[HSE06 hybrid DFT] defect complex V_O + 2 H near the heterointerface of an amorphous La2O3 film on amorphous SiO2, 0.5 Å from interface 1 on the amorphous La2O3 side (remark: one site in one model; the passivant doesn't stay bonded at the defect; includes a wider rearrangement of the stack; an unsure charge correction; this method missed its lab check): (+4/+2) charge transition level above the a-La2O3 VBM = 2.43 eV